First-principles data

formula  system  functional  remark  ZPE correction to the diffusion activation energy [eV]
added carbon atom in amorphous Ta₄N  mean over cells  r²SCAN  not checked against measurements; a cell of the glass isn't fully settled; the settled glass's own saddles weren't calculated, which makes the barrier unsure; a most stable site has a host atom moved to another place, and a lower one may have been missed; the glass itself settled at a site, which makes this unsure; a learned potential made the glass  -0.02